Computed values

At the HSE06 level, Be4TeO7 (space group No. 216) shows a calculated least direct gap of 3.53 eV, a calculated band gap with spin-orbit coupling of 3.53 eV and a calculated least direct gap with spin-orbit coupling of 3.53 eV.
At the HSE06 level, CuInHfSeS2 (space group No. 63) shows a calculated least direct gap of 1.45 eV, a calculated band gap with spin-orbit coupling of 1.24 eV and a calculated least direct gap with spin-orbit coupling of 1.42 eV.
According to HSE06, C6H6FeN3O2S (space group P-1) has a calculated least direct gap of 2.41 eV and a calculated band gap with spin-orbit coupling of 2.36 eV.
According to HSE06, AgMnBr6 (space group No. 12) has a calculated least direct gap of 0.39 eV.